DFT results

ordered AlP0.5Sb0.5(11-20) surface [R3m], 4.1 Å film by HSE06@PBE -> calculated band gap 2.53 eV
ordered Al0.5Ga0.5As [Cm] by r²SCAN -> calculated band gap 1.42 eV
α-cristobalite SiO2 [P43212], (100) surface, 5.0 Å film by r²SCAN -> ionization energy 8.94 eV; vs experiment: SiO2 (amorphous): ionisation energy = 9.4 eV
OsPt4 [R-3m] by MACE-MPA-0 (machine-learned potential) -> volume 15.3 Å³/atom
HfSiO4 [F-43m] by PBE0@PBE -> calculated smallest direct gap 7.163 eV
Ga3Al9O17N [P1] by r²SCANh+D4 -> calculated gap between filled and empty levels 3.091 eV, largest spin moment on one atom 0.621 μB
Cs3Sr2PbCl9 [P-3m1] by PET-OMAD-S (machine-learned potential) (remark: doubtful: the cell and its end members may not have kept one structure) -> energy of mixing from CsPbCl3 and CsSrCl3 in the Pm-3m structure 6.334 meV/atom
YScGaN3 [P3m1], Si substituting for Ga, 1 in 4 by GGA-PBEsol -> lattice constant a 3.189 Å, lattice constant c 7.725 Å, mean distance from the doped site to its 6 nearest neighbours 2.051 Å, change in volume per atom -2.249 %